Computed values

Crystal & System & Method & Remark & net Al loading per cycle at T = 300 °C [atoms/nm²] & net Ni loading per cycle at T = 300 °C [atoms/nm²] \\
\hline
thermal ALD of NiAl on Al/Ni-terminated NiAl(110) from Ni(dmap)2, then AlH(CH3)2 & doses: 10 Pa for 2 s then 100 Pa for 10 s, with 5 s purges, dmap: 1-dimethylamino-2-propoxide & a mean-field microkinetic model on r²SCAN+rVV10//rev-vdW-DF2 (worse than guessing on published processes) & this model missed its lab check; growth from the precursor alone may be false; the model has no sink for the precursor's carbon, so any that stays limits growth; saturation is unsure, as dense layers rebuild the surface; no growth of NiAl, with solid C favoured; that may be false, as this functional puts deposition too far uphill; the co-reactant alone keeps depositing its own metal & 0.35 & 0.00 \\